DFT results

Formula, System, Functional, Remark, Result
amorphous In-Ga-Zn oxide (In:Ga:Zn = 5:1:6), "Zn atom (bonded to 4 O and 1 H; to 4 O without the defect; 1.80 Å from the defect) at interstitial H (charge -1; as H on metal; nearest metals Zn at 1.7 Å, Zn at 1.8 Å, Zn at 2.7 Å, Zn at 3.1 Å and Zn at 3.2 Å)", HSE06 on r2SCAN geometries, such values missed their lab check; a learned potential made the glass; usually not the lowest form at this charge, C_Q(⁶⁷Zn) 13.4 MHz
amorphous InGaZnO4 quenched at 3 K/ps, "Zn atom (bonded to 4 O; 3.66 Å from the defect) at an O vacancy (charge +2; the missing O was bonded to 1 In and 2 Ga; nearest metals Ga at 2.4 Å, Zn at 2.7 Å, Ga at 2.7 Å, In at 2.8 Å and Zn at 2.8 Å)", HSE06 on r2SCAN geometries, such values missed their lab check; a learned potential made the glass, C_Q(⁶⁷Zn) 22.2 MHz
amorphous In-Zn oxide (In:Zn = 1:5), "Zn atom (bonded to 4 O; 2.83 Å from the defect) at interstitial H (charge +1; as a hydroxyl; nearest metals Zn at 2.5 Å, Zn at 2.5 Å, Zn at 2.6 Å, Zn at 2.7 Å and Zn at 2.8 Å)", HSE06 on r2SCAN geometries, such values missed their lab check; a learned potential made the glass; includes a lasting rearrangement of the glass, C_Q(⁶⁷Zn) 19.7 MHz
amorphous In-Zn-O with In:Zn = 1:3, "Zn atom (bonded to 4 O at 1.92 to 2.15 Å), defect-free, quenched sample 3", r2SCAN with semicore states, such values missed their lab check; a learned potential made the glass, C_Q(⁶⁷Zn) -26.0 MHz
non-crystalline In–Ga–Zn oxide with [In]:[Ga]:[Zn] = 1:3:2, "Zn atom (bonded to 5 O and 1 H; to 6 O without the defect; 2.12 Å from the defect) at an O vacancy holding one H (charge +1; as H on metal; the missing O was bonded to 1 Ga and 3 Zn; nearest metals Ga at 1.7 Å, Zn at 2.1 Å, Zn at 2.1 Å, Zn at 2.3 Å and Ga at 3.0 Å)", LAK on r2SCAN geometries, such values missed their lab check; a learned potential made the glass, C_Q(⁶⁷Zn) 14.5 MHz
amorphous In-Zn-O with In:Zn = 5:1, "Zn atom (bonded to 5 O at 2.02 to 2.07 Å), defect-free, quenched sample 1", r2SCAN with semicore states, such values missed their lab check; a learned potential made the glass, C_Q(⁶⁷Zn) 18.0 MHz
amorphous Ga-Zn-O with Ga:Zn = 2:1, "Zn atom (bonded to 4 O at 1.90 to 2.08 Å), defect-free, quenched sample 1", LAK on r2SCAN geometries, such values missed their lab check; a learned potential made the glass, C_Q(⁶⁷Zn) -16.1 MHz
non-crystalline In–Ga–Zn oxide with [In]:[Ga]:[Zn] = 4:1:1, "Zn atom (bonded to 3 O; to 4 O without the defect; 2.27 Å from the defect) at an O vacancy (charge 0; the missing O was bonded to 3 In and 1 Zn; nearest metals In at 1.7 Å, In at 2.1 Å, Zn at 2.3 Å, In at 2.4 Å and Zn at 3.3 Å)", LAK on r2SCAN geometries, such values missed their lab check; a learned potential made the glass; it may ionize in a larger cell, C_Q(⁶⁷Zn) 39.6 MHz
non-crystalline In–Ga–Zn oxide with [In]:[Ga]:[Zn] = 1:1:2, "Zn atom (bonded to 4 O; 3.81 Å from the defect) at an O vacancy holding one H (charge -1; as H on metal; the missing O was bonded to 3 In and 1 Zn; nearest metals Zn at 1.9 Å, In at 2.2 Å, In at 2.6 Å, In at 3.1 Å and Zn at 3.7 Å)", HSE06 on r2SCAN geometries, "such values missed their lab check; a learned potential made the glass; metals trap two of the electrons, and in HSE06 such forms are almost never as stable as charge +1; includes a lasting rearrangement of the glass", C_Q(⁶⁷Zn) -15.0 MHz
non-crystalline In–Ga–Zn oxide with [In]:[Ga]:[Zn] = 2:1:1, "Zn atom (bonded to 5 O; to 4 O without the defect; 3.40 Å from the defect) at an O vacancy (charge +2; the missing O was bonded to 2 In and 1 Zn; nearest metals In at 2.2 Å, Zn at 2.4 Å, In at 2.4 Å, In at 3.1 Å and Zn at 3.2 Å)", LAK on r2SCAN geometries, such values missed their lab check; a learned potential made the glass, C_Q(⁶⁷Zn) -24.7 MHz
non-crystalline In–Ga–Zn oxide with [In]:[Ga]:[Zn] = 2:2:1, "Zn atom (bonded to 5 O; 3.77 Å from the defect) at interstitial H (charge -1; as a hydroxyl; nearest metals In at 2.5 Å, In at 2.7 Å, Ga at 2.8 Å, In at 2.8 Å and In at 2.9 Å)", DFT (r2SCAN), "such values missed their lab check; a learned potential made the glass; metals trap two of the electrons, and in HSE06 such forms are almost never as stable as charge +1", C_Q(⁶⁷Zn) -29.7 MHz; asymmetry parameter of the nuclear quadrupole interaction 0.63
amorphous In-Zn-O with In:Zn = 1:2, "Zn atom (bonded to 4 O at 1.88 to 2.05 Å), defect-free, quenched sample 2", HSE06 on r2SCAN geometries, such values missed their lab check; a learned potential made the glass, C_Q(⁶⁷Zn) -27.8 MHz
amorphous In-Ga-Zn oxide (In:Ga:Zn = 4:2:3), "Zn atom (bonded to 4 O; 1.82 Å from the defect) at an O vacancy (charge 0; the missing O was bonded to 3 In and 1 Zn; nearest metals In at 1.8 Å, Zn at 1.8 Å, In at 2.5 Å, In at 3.1 Å and Zn at 3.6 Å)", HSE06 on r2SCAN geometries, such values missed their lab check; a learned potential made the glass, C_Q(⁶⁷Zn) 15.7 MHz
non-crystalline In–Ga–Zn oxide with [In]:[Ga]:[Zn] = 2:1:2, "Zn atom (bonded to 5 O; to 4 O without the defect; 2.68 Å from the defect) at interstitial H (charge +1; as a hydroxyl; nearest metals Ga at 2.3 Å, Ga at 2.5 Å, Zn at 2.7 Å, Ga at 3.3 Å and In at 3.3 Å)", LAK on r2SCAN geometries, such values missed their lab check; a learned potential made the glass; includes a lasting rearrangement of the glass, C_Q(⁶⁷Zn) -14.3 MHz
amorphous Ga-Zn-O with Ga:Zn = 1:5, "Zn atom (bonded to 4 O at 1.91 to 2.01 Å), defect-free, quenched sample 2", LAK on r2SCAN geometries, such values missed their lab check; a learned potential made the glass, C_Q(⁶⁷Zn) 14.3 MHz
amorphous In-Zn-O with In:Zn = 1:1, "Zn atom (bonded to 4 O; 2.59 Å from the defect) at interstitial H (charge -1; as H on metal; nearest metals In at 1.8 Å, Zn at 2.3 Å, Zn at 2.6 Å, Zn at 2.7 Å and In at 3.2 Å)", DFT (r2SCAN), such values missed their lab check; a learned potential made the glass; usually not the lowest form at this charge, C_Q(⁶⁷Zn) -20.1 MHz; asymmetry parameter of the nuclear quadrupole interaction 0.76
non-crystalline In–Ga–Zn oxide with [In]:[Ga]:[Zn] = 3:1:2, "Zn atom (bonded to 4 O; 3.67 Å from the defect) at an O vacancy (charge +2; the missing O was bonded to 2 In and 2 Zn; nearest metals Zn at 1.9 Å, In at 2.2 Å, In at 2.3 Å, Zn at 2.5 Å and In at 3.6 Å)", DFT (r2SCAN), such values missed their lab check; a learned potential made the glass, C_Q(⁶⁷Zn) -14.1 MHz; asymmetry parameter of the nuclear quadrupole interaction 0.45
non-crystalline In–Ga–Zn oxide with [In]:[Ga]:[Zn] = 1:3:6, "Zn atom (bonded to 5 O; 3.39 Å from the defect) at an O vacancy (charge +2; the missing O was bonded to 1 Ga and 3 Zn; nearest metals Zn at 1.9 Å, Zn at 2.4 Å, Ga at 2.8 Å, Zn at 3.0 Å and Zn at 3.1 Å)", LAK on r2SCAN geometries, such values missed their lab check; a learned potential made the glass, C_Q(⁶⁷Zn) 13.6 MHz
amorphous In-Zn-O with In:Zn = 2:1, "Zn atom (neighbours O at 1.98, 2.04, 2.06, 2.10 and 2.14 Å; nearest metal Zn at 2.85 Å; 2.65 Å from the defect) at interstitial H (charge +1; as a hydroxyl; nearest metals In at 2.6 Å, In at 2.6 Å, Zn at 2.7 Å, Zn at 2.8 Å and Zn at 3.0 Å)", LAK on r2SCAN geometries, such values missed their lab check; a learned potential made the glass; includes a lasting rearrangement of the glass, C_Q(⁶⁷Zn) -12.0 MHz; asymmetry parameter of the nuclear quadrupole interaction 0.26
non-crystalline In–Ga–Zn oxide with [In]:[Ga]:[Zn] = 1:1:4, "Zn atom (bonded to 4 O at 1.93 to 2.12 Å), defect-free, quenched sample 2", r2SCAN with semicore states, "such values missed their lab check; a learned potential made the glass; the sign means little, as η is near 1", C_Q(⁶⁷Zn) 20.5 MHz